We ran a search for hops corrected in HSE06 (with a learned potential, which alone relaxed some or all structures) on yttrium ruthenate (space group Fd-3m, No. 227) and found that its migration barrier for O by vacancies in all three directions, by HSE06 is 0.68 eV.

We ran a search for hops corrected in HSE06 (with a learned potential, which alone relaxed some or all structures) on InAlO3 (space group P63/mmc, No. 194) (remark: here with no correction for the supercell's size) and found that its migration barrier for O by vacancies in all three directions, by HSE06 is 1.63 eV.